- tetragonal MnGa<sub>2</sub>S<sub>4</sub> (manganese thiogallate) (I-42m): r2SCAN meta-GGA manganese 3d occupation number per atom 5.3, occupied Mn 3d band center relative to the valence band maximum -2.63 eV, gallium 4s occupation number per atom 1.0, occupied Ga 4s band center relative to the valence band maximum -7.99 eV, gallium 4p occupation number per atom 1.7, sulfur 3p occupation number per atom 4.7
- CsCl-type CuTi: r2SCAN meta-GGA titanium 3d occupation number per atom 3.0, occupied Ti 3d band center relative to the Fermi level -1.71 eV, copper 3d occupation number per atom 9.6, occupied Cu 3d band center relative to the Fermi level -3.47 eV
- Mo2Rh6Pt (Fmmm): r2SCAN meta-GGA molybdenum 4d occupation number per atom 5.0, occupied Mo 4d band center relative to the Fermi level -3.16 eV, rhodium 4d occupation number per atom 8.2, occupied Rh 4d band center relative to the Fermi level -2.92 eV, platinum 5d occupation number per atom 8.8, occupied Pt 5d band center relative to the Fermi level -4.36 eV
- triclinic C<sub>30</sub>H<sub>48</sub>O (P1): r2SCAN+rVV10 carbon 2p occupation number per atom 3.0, occupied C 2p band center relative to the valence band maximum -4.27 eV, hydrogen 1s occupation number per atom 0.7, occupied H 1s band center relative to the valence band maximum -4.62 eV, oxygen 2p occupation number per atom 4.6, occupied O 2p band center relative to the valence band maximum -3.45 eV
- monoclinic CrO<sub>9</sub>Sn<sub>2</sub>Sr<sub>3</sub> (C2/m): r2SCAN+U oxygen 2p occupation number per atom 5.1, occupied O 2p band center relative to the valence band maximum -2.37 eV
- orthorhombic CsH<sub>2</sub>Te (Cmcm): r2SCAN+rVV10 tellurium 5p occupation number per atom 4.7, occupied Te 5p band center relative to the Fermi level -2.45 eV
- tetragonal InIrO<sub>6</sub>Ti (P4<sub>2</sub>nm): r2SCAN meta-GGA iridium 5d occupation number per atom 6.3, occupied Ir 5d band center relative to the valence band maximum -4.10 eV, oxygen 2p occupation number per atom 4.9, occupied O 2p band center relative to the valence band maximum -3.58 eV
- orthorhombic N<sub>6</sub>Sr<sub>7</sub>Ti (Pbcn): r2SCAN meta-GGA titanium 3d occupation number per atom 2.6, occupied Ti 3d band center relative to the valence band maximum -1.74 eV, nitrogen 2p occupation number per atom 4.7, occupied N 2p band center relative to the valence band maximum -0.89 eV